Computed values

We ran DFT-PBEsol on YTi₃ (space group Cmcm, orthorhombic) and found that its bulk modulus B_0 is 86 GPa.
When Ti₂WCu (space group P4/mmm, tetragonal) is calculated with PET-OMat-S (machine-learned potential), the bulk modulus B_0 is 143 GPa.
When VMnIrNi (space group Pmmm) is calculated with MACE-MPA-0 (machine-learned potential), the bulk modulus B_0 is 206 GPa.
We ran MACE-MPA-0 (machine-learned potential) on TaNb6Ag (space group Pm-3) and found that its bulk modulus B_0 is 150 GPa.